Li₂PbMgP₂O₈ (No. 147) / SevenNet-0 (machine-learned potential) / frequency of the lowest Γ-point optical mode (negative values denote imaginary frequencies) -38.45 cm⁻¹
VTiSi2 (Pmmm) / PET-OMat-S (machine-learned potential) / frequency of the lowest Γ-point optical mode (negative values denote imaginary frequencies) 59.38 cm⁻¹
PtIn₂ (No. 225) / r²SCAN / frequency of the lowest Γ-point optical mode (negative values denote imaginary frequencies) 136.4 cm⁻¹
BeZnS₂ (No. 156) / PBE+D3(BJ) / frequency of the lowest Γ-point optical mode (negative values denote imaginary frequencies) 108.1 cm⁻¹
HfTiO4 (I-4m2) / PET-MAD-S 1.6 (machine-learned potential) / frequency of the lowest Γ-point optical mode (negative values denote imaginary frequencies) -145.9 cm⁻¹
MoS₂ (molybdenum(IV) sulfide), two-dimensional crystal, uniaxial strain εyy = +1%, y in-plane and ⊥ shortest lattice vector / REBO (force field) / frequency of the lowest Γ-point optical mode (negative values denote imaginary frequencies) 282.1 cm⁻¹
Ta3C2 (R3m) / PET-OMAD-S (machine-learned potential) / frequency of the lowest Γ-point optical mode (negative values denote imaginary frequencies) 76.15 cm⁻¹
trigonal Te (P3121), +1.5% uniaxial strain along [11-20] / PBE+D3(BJ) / frequency of the lowest Γ-point optical mode (negative values denote imaginary frequencies) 77.77 cm⁻¹